Crystal	System	Method	Remark	E_seg of Lu from mid-film, negative = favorable [eV per Lu]
freestanding Hf0.5Zr0.5O2 membrane with (001) faces and 6 cation layers, derived from the polar oIII polymorph (Pca2_1)	polar axis c, Hf and Zr in alternate planes, 1×2 cell, with 2 × (OH⁻ added on the positive face and H⁺ added on the negative face), doped with 2 Lu for Hf and 1 O vacancy per 53 Å² cell, dopants in the outermost cation layer at the polarization's negative face	PBEsol on r2SCAN+rVV10 geometries	the same calculation in r2SCAN+rVV10 missed its lab check; includes a rearrangement of a face with the dopants in the middle	-0.190